Calculated properties

crystal & symmetry & system & functional & theoretical band gap [eV] \\
\hline
rhombohedral LuGaAl2O6 & R3, rhombohedral & - & MS2 & 3.9 \\
Sc2AlGa3Sb6 & Cm & at 1.5 GPa & DFT-HSE06 & 0.0 \\